Simulation summary

| Compound | Symmetry | Method | Remark | Result | experiment |
|---|---|---|---|---|---|
| P4O3S3 | #5 | PBE+D3(BJ) | - | density 2.416 g/cm³; mean distance to the nearest neighbour 1.810 Å; lattice constant a 9.353 Å; lattice constant b 4.519 Å; lattice constant c 9.756 Å; β of the conventional cell 116.7 ° | - |
| Cu3Pt | #166 | GGA-PBEsol | - | density 12.77 g/cm³; mean distance to the nearest neighbour 2.536 Å; lattice constant a 2.637 Å; mean distance from the Pt site to its 12 nearest neighbours 2.648 Å | - |
| LiMgP | #189 | GGA-PBE | - | density 2.165 g/cm³; mean distance to the nearest neighbour 2.563 Å; lattice constant a 6.550 Å; lattice constant c 3.852 Å; mean distance from the Li site to its 4 nearest neighbours 2.515 Å | - |
| CrIn2O4 | Fd-3m | GGA-PBEsol | not the ground state | density 6.331 g/cm³; mean distance to the nearest neighbour 2.074 Å; lattice constant a 8.985 Å; mean distance from the Cr site to its 4 nearest neighbours 2.023 Å | - |
| Zr2HfGeO8 | #38 | r²SCAN | - | density 7.057 g/cm³; mean distance to the nearest neighbour 1.955 Å; lattice constant a 3.587 Å; lattice constant b 6.878 Å; lattice constant c 10.71 Å; mean distance from the Ge site to its 4 nearest neighbours 1.889 Å | - |
| ZrHfH4 | #74 | r²SCAN | doubtful: the cells may differ in a second way, such as a distortion that only some of them made, so their differences needn't come from the stated change | density 8.509 g/cm³; lattice constant a 6.453 Å; lattice constant b 10.25 Å; lattice constant c 6.460 Å | - |
| PtSn3Te8 | #164 | rVV10 | - | density 7.031 g/cm³; mean distance to the nearest neighbour 3.001 Å; lattice constant a 4.276 Å; lattice constant c 23.45 Å; mean distance from the Te site to its 3 nearest neighbours 3.002 Å | - |
| Sn2TiZrS8 | #10 | PBE+D3(BJ) | - | density 4.099 g/cm³; mean distance to the nearest neighbour 2.510 Å; lattice constant a 5.658 Å; lattice constant b 3.585 Å; lattice constant c 12.65 Å; β of the conventional cell 91.45 ° | - |
| GaB3As4 | #160 | GGA-PBE | - | density 5.183 g/cm³; mean distance to the nearest neighbour 2.122 Å; lattice constant a 3.548 Å; lattice constant c 35.42 Å; mean distance from the B site to its 4 nearest neighbours 2.137 Å | - |
| BiInNF | #156 | PBE+D3(BJ) | - | density 7.660 g/cm³; mean distance to the nearest neighbour 2.154 Å; lattice constant a 3.513 Å; lattice constant c 7.236 Å; mean distance from the In site to its 3 nearest neighbours 2.123 Å | - |
| HfZrSe4 | #115 | GGA-PBEsol | - | density 7.025 g/cm³; mean distance to the nearest neighbour 2.661 Å; lattice constant a 4.572 Å; lattice constant c 6.622 Å; mean distance from the Hf site to its 4 nearest neighbours 2.657 Å | - |
| ReW3O12 | #123 | GGA-PBEsol | - | density 7.045 g/cm³; mean distance to the nearest neighbour 1.890 Å; lattice constant a 7.597 Å; lattice constant c 3.797 Å; mean distance from the Re site to its 6 nearest neighbours 1.884 Å | - |
| HfSiO4 (hafnium silicate) | #14 | GGA-PBE | - | density 7.309 g/cm³; mean distance to the nearest neighbour 1.840 Å; lattice constant a 5.354 Å; lattice constant b 4.601 Å; lattice constant c 5.345 Å; β of the conventional cell 111.0 ° | HfSiO4 (hafnon, I41/amd): density 6.97 g/cm³ (calculated from X-ray cell, synthetic) |
| Pd3PtGe2Si2 | #38 | GGA-PBE | - | density 9.642 g/cm³; mean distance to the nearest neighbour 2.525 Å; lattice constant a 3.475 Å; lattice constant b 6.927 Å; lattice constant c 10.24 Å; mean distance from the Pd site to its first shell of neighbours 2.714 Å | - |
| Pb6C5Ge | #156 | rev-vdW-DF2 | - | density 9.082 g/cm³; mean distance to the nearest neighbour 2.346 Å; lattice constant a 3.844 Å; lattice constant c 19.66 Å; mean distance from the Pb site to its first shell of neighbours 2.334 Å | - |
| CsNaCl2 | Cmcm | GGA-PBE | - | density 2.909 g/cm³; mean distance to the nearest neighbour 2.953 Å; lattice constant a 4.433 Å; lattice constant b 20.52 Å; lattice constant c 5.693 Å; mean distance from the Na site to its 5 nearest neighbours 2.790 Å | - |